A substitutional Si impurity at the Hf site adjacent to a missing O atom in monoclinic hafnium oxide (on the O site with 3 Hf neighbours at a mean 2.08 Å, net spin 1 μB at charge +1 and 0 μB at charge 0, in a metastable form at charge +1) was studied in r2SCAN (remark: one charge is never the lowest (negative U); such barriers missed their lab check, and real ones can be far lower), where its classical e⁻ capture barrier (CCD curve crossing, q$_{initial}$ = +1) equals 0.08 eV and its non-radiative electron-capture barrier by Marcus theory, starting from charge state +1 equals 0.06 eV.
Within HISS, a C substitutional adjacent to an In substitutional in silicon-I (net spin 1 μB at charge 0 and 0 μB at charge -1) (remark: such barriers missed their lab check, and real ones can be far lower) is found to have a classical e⁻ capture barrier (CCD curve crossing, q$_{initial}$ = 0) of 1.29 eV.
Within r2SCAN, a substitutional N impurity at the O site in ordered Hf$_{0.5}$Zr$_{0.5}$O$_2$ (space group Pc, No. 7) (on the O site with 2 Hf + 2 Zr neighbours at a mean 2.19 Å, net spin 1 μB at charge 0 and 0 μB at charge -1, in a metastable form at charge 0) (remark: one charge is never the lowest (negative U); the host also self-traps holes; such barriers missed their lab check, and real ones can be far lower) is found to have a height of the crossing point above the initial-state minimum in the configuration coordinate diagram, hole capture at q = -1 of 0.00 eV and a Marcus-theory energy barrier to hole capture, initial charge -1 of 0.01 eV.
As on N's site next to interstitial N in wurtzite GaN (space group P63mc) (net spin 1 μB at charge 0 and 0 μB at charge -1) was studied in r2SCAN (remark: the pair isn't bound at some charges; from an extrapolated curve; such barriers missed their lab check, and real ones can be far lower), where its height of the crossing point above the initial-state minimum in the configuration coordinate diagram, hole capture at q = -1 equals 1.66 eV.
A substitutional Mg impurity at the Si site adjacent to Si on the C site in 4H-silicon carbide (on the quasi-cubic site of C and the quasi-cubic site of Si, net spin 2 μB at charge +2 and 1 μB at charge +1, in a metastable form at charge +1) was studied in r2SCAN (remark: one charge is never the lowest (negative U); it has rearranged away from the named sites; from an extrapolated curve; such barriers missed their lab check, and real ones can be far lower), where its classical e⁻ capture barrier (CCD curve crossing, q$_{initial}$ = +2) equals 0.36 eV.
Within r2SCAN, a substitutional B impurity at the Si site adjacent to Si on the N site in β-silicon nitride (on the N site with 3 Si neighbours at a mean 1.73 Å, net spin 1 μB at charge -1 and 0 μB at charge -2, in a metastable form at charge -2) (remark: one charge is never the lowest (negative U); the same atoms are lower as another defect; such barriers missed their lab check, and real ones can be far lower) is found to have a classical e⁻ capture barrier (CCD curve crossing, q$_{initial}$ = -1) of 0.00 eV and a non-radiative electron-capture barrier by Marcus theory, starting from charge state -1 of 0.00 eV.
A substitutional Co impurity at the Ti site in anatase titanium dioxide (space group I4$_1$/amd, No. 141) (net spin 2 μB at charge +1 and 1 μB at charge 0) was studied in DD-r²SCAN (remark: the same atoms are lower as another defect; a lower electronic state was found; the carrier changes its orbital on the way; from an extrapolated curve; such barriers missed their lab check, and real ones can be far lower), where its classical e⁻ capture barrier (CCD curve crossing, q$_{initial}$ = +1) equals 0.69 eV.
Within r2SCAN, a substitutional Au impurity at the Zr site in m-zirconia (net spin 1 μB at charge -2 and 0 μB at charge -3, in a metastable form at charge -2) (remark: it has rearranged away from the named sites; one vibration describes it poorly; the host also self-traps holes; such barriers missed their lab check, and real ones can be far lower) is found to have a height of the crossing point above the initial-state minimum in the configuration coordinate diagram, hole capture at q = -3 of 0.43 eV and a Marcus-theory energy barrier to hole capture, initial charge -3 of 0.07 eV.